Computed values

crystal	symmetry	functional	result	observed
BaMg$_{3}$Hg$_{2}$	P6/mmm, #191	GGA-PBEsol	crystallographic density D$_{x}$ 6.46 g/cm³; N(E$_{F}$) 0.65 per eV per atom	-
PbICl$_{3}$	C2/m, #12	r2SCAN+rVV10	crystallographic density D$_{x}$ 4.64 g/cm³; decomposition energy ΔE$_{d}$ (compound minus competing phases) 47 meV per atom; cohesive energy E$_{c}$ 2.63 eV atom⁻¹	-
Ta$_{4}$NiSi	P4/nbm, #125	LDA	crystallographic density D$_{x}$ 14.77 g/cm³; N(E$_{F}$) 0.47 per eV per atom	-
L10 TiGa	P4/mmm	GGA-PBEsol	crystallographic density D$_{x}$ 6.47 g/cm³; N(E$_{F}$) 0.68 per eV per atom	-
Cs$_{2}$GeTeSe$_{2}$	C2/m, #12	r²SCAN	crystallographic density D$_{x}$ 4.19 g/cm³; decomposition energy ΔE$_{d}$ (compound minus competing phases) 2 meV per atom; cohesive energy E$_{c}$ 3.08 eV atom⁻¹	-
SrPt$_{2}$B$_{2}$	I4/mmm, #139	r²SCAN	crystallographic density D$_{x}$ 10.25 g/cm³; cohesive energy E$_{c}$ 5.53 eV atom⁻¹; N(E$_{F}$) 0.209 per eV per atom	-
LaBO$_{3}$	Pnma, #62	r²SCAN	crystallographic density D$_{x}$ 5.30 g/cm³; decomposition energy ΔE$_{d}$ (compound minus competing phases) -69 meV per atom; cohesive energy E$_{c}$ 7.07 eV atom⁻¹	LaBO3 (high-temperature monoclinic, P21/m): density = 5.12 g/cm³ (X-ray density)
Na2Li4Br3Cl3	P1	r²SCAN	crystallographic density D$_{x}$ 2.33 g/cm³; decomposition energy ΔE$_{d}$ (compound minus competing phases) 32 meV per atom; cohesive energy E$_{c}$ 3.26 eV atom⁻¹	-
Ca$_{2}$NI	P6$_{3}$/mmc, #194	r²SCAN	crystallographic density D$_{x}$ 4.03 g/cm³; decomposition energy ΔE$_{d}$ (compound minus competing phases) -69 meV per atom; cohesive energy E$_{c}$ 3.93 eV atom⁻¹	-
BaPb$_{2}$AuO$_{6}$	Cmmm, #65	GGA-PBEsol	crystallographic density D$_{x}$ 8.83 g/cm³; N(E$_{F}$) 0.14 per eV per atom	-
α-LaB$_{3}$O$_{6}$	-	r²SCAN	crystallographic density D$_{x}$ 4.20 g/cm³; decomposition energy ΔE$_{d}$ (compound minus competing phases) 2 meV per atom; cohesive energy E$_{c}$ 6.93 eV atom⁻¹	density = 4.18 g/cm³ (monoclinic, single crystal)
Nb$_{2}$Be$_{2}$Al	P4/mbm, #127	r²SCAN	crystallographic density D$_{x}$ 5.70 g/cm³; decomposition energy ΔE$_{d}$ (compound minus competing phases) 48 meV per atom; cohesive energy E$_{c}$ 5.10 eV atom⁻¹; N(E$_{F}$) 0.49 per eV per atom	-
ReNCl$_{4}$	I4, #79	r2SCAN+rVV10	crystallographic density D$_{x}$ 4.20 g/cm³; decomposition energy ΔE$_{d}$ (compound minus competing phases) 108 meV per atom; cohesive energy E$_{c}$ 3.65 eV atom⁻¹	-
TaMo$_{4}$	I4/mmm, #139	r²SCAN	crystallographic density D$_{x}$ 11.67 g/cm³; decomposition energy ΔE$_{d}$ (compound minus competing phases) -3 meV per atom; cohesive energy E$_{c}$ 6.21 eV atom⁻¹; N(E$_{F}$) 0.37 per eV per atom	-
TiP2S6	R3	r2SCAN+rVV10	crystallographic density D$_{x}$ 2.53 g/cm³; decomposition energy ΔE$_{d}$ (compound minus competing phases) -30 meV per atom; cohesive energy E$_{c}$ 4.07 eV atom⁻¹	-
SrGa$_{2}$Sn$_{4}$	Pm, #6	HSE	crystallographic density D$_{x}$ 5.56 g/cm³	-
Sr$_{2}$AgReO$_{6}$	P2$_{1}$/c, #14	r²SCAN	crystallographic density D$_{x}$ 6.71 g/cm³; decomposition energy ΔE$_{d}$ (compound minus competing phases) 23 meV per atom; cohesive energy E$_{c}$ 5.32 eV atom⁻¹	-
KNaV2O6	R-3	r²SCAN	crystallographic density D$_{x}$ 3.47 g/cm³; decomposition energy ΔE$_{d}$ (compound minus competing phases) 99 meV per atom; cohesive energy E$_{c}$ 5.27 eV atom⁻¹	-
RhBe$_{3}$	Pm$\bar{3}$n, #223	r²SCAN	crystallographic density D$_{x}$ 5.55 g/cm³; N(E$_{F}$) 0.359 per eV per atom	-
LiSmSe2	P3m1	r2SCAN+rVV10	crystallographic density D$_{x}$ 5.00 g/cm³; decomposition energy ΔE$_{d}$ (compound minus competing phases) 30 meV per atom	-
CsPb3	P63/mmc	GGA-PBEsol	crystallographic density D$_{x}$ 7.99 g/cm³; N(E$_{F}$) 0.37 per eV per atom	-
SrCO$_{3}$	R3m, #160	r²SCAN	crystallographic density D$_{x}$ 3.83 g/cm³; cohesive energy E$_{c}$ 6.01 eV atom⁻¹	SrCO3 (strontianite, Pnma): density = 3.7 g/cm³
CaCu$_{2}$	Imma, #74	r²SCAN	crystallographic density D$_{x}$ 5.09 g/cm³; decomposition energy ΔE$_{d}$ (compound minus competing phases) 21 meV per atom; cohesive energy E$_{c}$ 3.38 eV atom⁻¹; N(E$_{F}$) 0.36 per eV per atom	-
HfTiSeS$_{5}$	Pm, #6	r2SCAN+rVV10	crystallographic density D$_{x}$ 4.82 g/cm³; decomposition energy ΔE$_{d}$ (compound minus competing phases) 35 meV per atom; cohesive energy E$_{c}$ 4.94 eV atom⁻¹	-